First-principles data

Task: estimate the r²SCAN+rVV10 result for BiSb7Te12 in C2/m.
Answer: linear pressure coefficient of Eg -135 meV/GPa, calculated hydrostatic deformation potential of the gap (dE_g/dlnV) 3.90 eV and bulk modulus −V(∂P/∂V) 29.0 GPa

Q: What does r²SCAN+rVV10 give for hexagonal VAlLa3Se7 in P6_3?
A: The K/G is 2.10, the longitudinal sound velocity is 3.92 km s⁻¹, the shear wave velocity is 2.11 km s⁻¹, the vm is 2.36 km s⁻¹, the Debye temperature TD is 239 K and the theoretical minimum κL is 0.52 W/(m·K).

Task: estimate the r²SCAN result for tetragonal ZrHf2MgN in P4/mmm.
Answer: unsigned quadrupole coupling constant (QCC) of Hf 3147 MHz, highest nuclear quadrupole resonance frequency of hafnium 673 MHz, zirconium electric field gradient (Vzz) -11.6 ×10²¹ V/m², electric field gradient asymmetry η at the zirconium nucleus 0.00, unsigned quadrupole coupling constant (QCC) of Zr 49.4 MHz and highest nuclear quadrupole resonance frequency of zirconium 14.8 MHz

Q: What does r²SCAN+rVV10 give for monoclinic ordered SnTe0.75Se0.25 in P2/c?
A: The Bader partial charge averaged over Sn sites is 0.74 e, the Bader partial charge averaged over Te sites is -0.69 e and the Bader partial charge averaged over Se sites is -0.89 e.